Computed values

DD-RSH-CAM run on alpha-germanium monoselenide (Pnma), selenium-site bismuth (remark: this charge state isn't settled) finished: distance between Bi and its nearest neighbor Ge in the +2 charge state = 2.78 Å, distance of the Bi atom from the lattice site, charge +2 = 0.65 Å